Simulation summary

rVV10 predicts that the Lu(La) defect in fergusonite lanthanum niobate (No. 15) (1-in-4 replacement) (remark: doubtful: it includes the strain energy of another functional's geometry) has a substitution energy of 0.4 eV.

PBEsol gives the Pt(Rh) defect in LuRh2 Laves phase (1-in-16 replacement) a substitution energy of -0.6 eV.

PBEsol gives Co substituting for Cu in La5CuBi3 (P63/mcm) (1 in 4) (remark: doubtful) a substitution energy of 0.2 eV.

HSE06 predicts that Bi substituting for Sn in Sc3SnO (C2/m) (1 in 6) has a substitution energy of 0.7 eV.

HSE06 gives the Zn(Al) defect (site 2 of 2) in ordered In0.5Al0.5Sb (No. 160) (1-in-8 replacement) a substitution energy of 0.7 eV.

rVV10 predicts that Ta substituting for W in W2MoReS8 (Imm2) (1 in 4) has a substitution energy of -1.1 eV.

PBEsol predicts that the Zn(Ge) defect (site 3 of 3) in triclinic CaGe2O5 (1-in-8 replacement) has a substitution energy of 4.6 eV.

r2SCAN gives the N(S) defect (site 1 of 3) in BaCaGeS4 (No. 11) (1-in-16 replacement) a substitution energy of 3.5 eV.

r2SCAN gives the Sn(Ge) defect in Hf3Ta2Ge3 (No. 193) (1-in-12 replacement) a substitution energy of 1.2 eV.

SevenNet-0 (machine-learned potential) predicts that Al substituting for Si (4-fold site) in CoPdGe2Si2 (R3m) (1 in 8) has a substitution energy of -0.4 eV.

r2SCAN+SOC gives the Ti(Al) defect (site 2 of 2) in D022 vanadium trialuminide (1-in-27 replacement) (remark: doubtful: it includes the strain energy of another functional's geometry) a substitution energy of 0.7 eV.

SCAN predicts that the Zr(Ta) defect (site 1 of 2) in Bi4Ta2O11 (No. 2) (1-in-4 replacement) (remark: doubtful: it includes the strain energy of another functional's geometry) has a substitution energy of 0.3 eV.

HSE06 gives the Sn(Ga) defect in MoMnFeGa (No. 216) (1-in-8 replacement) (remark: doubtful: it includes the strain energy of another functional's geometry) a substitution energy of 1.3 eV.

r2SCAN+SOC predicts that the C(S) defect in Zr2PS2 (No. 166) (1-in-14 replacement) (remark: doubtful: it includes the strain energy of another functional's geometry) has a substitution energy of 3.5 eV.

PBEsol gives the As(P) defect in Rh4SiP (No. 166) (1-in-4 replacement) a substitution energy of 1.2 eV.

r2SCAN predicts that the Sb(Cd) defect in Cd2ZnO3 (No. 44) (1-in-10 replacement) has a substitution energy of 0.9 eV.

HSE06 predicts that the Fe(Cu) defect in chalcopyrite copper aluminum ditelluride (1-in-8 replacement) (remark: doubtful: it includes the strain energy of another functional's geometry) has a substitution energy of 0.6 eV.

PBEsol gives Zn substituting for Al (site 7 of 8) in Al8PAs3Sb4 (Pm) (1 in 16) (remark: doubtful) a substitution energy of 0.5 eV.

MACE-MPA-0 (machine-learned potential) predicts that the Cd(Ga) defect (site 2 of 2) in AgGa2Se4 (No. 82) (1-in-10 replacement) has a substitution energy of 1.1 eV.

PBEsol predicts that the K(Na) defect in NaC2O2 (No. 14) (1-in-8 replacement) has a substitution energy of -0.1 eV.

r2SCAN+rVV10 gives B substituting for Ge in ZrGeO4 (I41/a) (1 in 8) a substitution energy of 1.9 eV.

SG4 predicts that the Sb(P) defect (next to 3 Nb and 3 Ta) in Ta2Nb4As3P3 (No. 5) (1-in-9 replacement) (remark: doubtful: it includes the strain energy of another functional's geometry) has a substitution energy of 2.5 eV.

TM predicts that Sn substituting for Ga (11-fold site) in Mg7Ga4 (P-6m2) (1 in 12) (remark: doubtful: it includes the strain energy of another functional's geometry) has a substitution energy of -0.1 eV.

MACE-MPA-0 (machine-learned potential) gives the Hf(Ta) defect in Ta2Nb2Ru (No. 139) (1-in-10 replacement) a substitution energy of -0.3 eV.

AM05 gives the Ge(P) defect (site 1 of 3) in AlB4P3As2 (No. 160) (1-in-12 replacement) (remark: doubtful: it includes the strain energy of another functional's geometry) a substitution energy of 1.3 eV.

HSE06 predicts that Hf substituting for Mn in D019 Mn3Ga (P63/mmc) (1 in 18) (remark: not the ground state; doubtful) has a substitution energy of -0.4 eV.

PBEsol predicts that Zr substituting for Bi (site 1 of 2) in Sr2Bi2O5 (P21/m) (1 in 8) has a substitution energy of -4.3 eV.

PBEsol gives the S(As) defect in ordered GaP0.25As0.5Sb0.25 (No. 115) (1-in-8 replacement) (remark: doubtful) a substitution energy of 0.1 eV.

r2SCAN predicts that the Ag(Na) defect in NaH3PNO3 (No. 173) (1-in-6 replacement) has a substitution energy of 3.6 eV.

SCAN+rVV10 gives Li substituting for W in WO3 (P-421m) (1 in 8) (remark: doubtful: it includes the strain energy of another functional's geometry) a substitution energy of 8.7 eV.

r2SCAN gives the Mn(Ti) defect in TiTaCr4 (No. 216) (1-in-4 replacement) a substitution energy of 1.0 eV.

TM gives the Mo(In) defect in NaCl-type indium arsenide (1-in-16 replacement) (remark: doubtful: it includes the strain energy of another functional's geometry) a substitution energy of 0.6 eV.